Calculated properties

Calculations on Au substituting for Si near the interface of HfO$_{2}$/SiO$_{2}$ on Si$_{0.75}$Ge$_{0.25}$(001) pseudomorphically strained to Si (depth 3.0 Å in Si$_{0.75}$Ge$_{0.25}$ from interface 1, upper Si$_{0.75}$Ge$_{0.25}$(001)/SiO$_{2}$ interface) with HSE06 hybrid DFT (remark: one site in one model; one charge is only metastable) yield a transition level above valence band of Si0.75Ge0.25 (+1/0) of -0.16 eV and a transition level above valence band of Si0.75Ge0.25 (-1/-2) of 1.04 eV.

With TASK, we obtain for Ti on Si's site near the interface of pseudomorphic Si0.75Ge0.25 on Si(001) (2.0 Å into the Si from interface 1, at a site bonded to 4 Si) (remark: one site in one model) a transition level above valence band of Si0.75Ge0.25 (0/-1) of 0.63 eV.

Calculations on the H-decorated V_O near the interface of SiO$_{2}$ on Si$_{0.75}$Ge$_{0.25}$(001) strained to match Si (distance from interface 1 into the amorphous SiO$_{2}$: 0.4 Å) with r2SCAN meta-GGA (remark: one site in one model; its depth differs with its charge; the same calculation in HSE06 missed its lab check) yield a transition level above valence band of Si0.75Ge0.25 (+1/0) of 0.08 eV.